Calculated properties

Within DFT-LDA, InNa3Se2 (Pmmm) is found to have a unit-cell parameter a of 4.038 Å, a length of lattice vector b of 5.343 Å, a c of 8.203 Å, a ρ of 3.206 g cm⁻³ and an average distance from each atom to its closest neighbor of 2.726 Å.

NbZrPb$_2$O$_6$ (P4/mmm, no. 123) (-1% (001) biaxial strain) was studied in SevenNet-0 (machine-learned potential), where its volume equals 14.2 Å³ per atom.

In$_2$GeSiO$_7$ (Cm, no. 8) (+2.4% (010) biaxial strain, out-of-plane dimension fixed) was studied in PBE0@PBE, where its calculated energy gap equals 4.29 eV.

Within LDA+SOC, Si$_4$Ge$_3$C (P$\bar{4}$3m, no. 215) (+3% (111) biaxial strain) is found to have a density of states within about 0.2 eV of the Fermi energy of 0.080 states/eV per atom.